According to optB88-vdW//rev-vdW-DF2, O-precovered Mo(110) (9.1 O per nm²) with adsorbed Mo(CH2CHCHCH2)3 (supercell area of 1.75 nm²) (remark: the same calculation in rev-vdW-DF2 missed its lab check on clean surfaces; an adsorbed state may be short-lived) has an adsorption energy difference from the bare surface (positive if weaker) of 3.85 eV.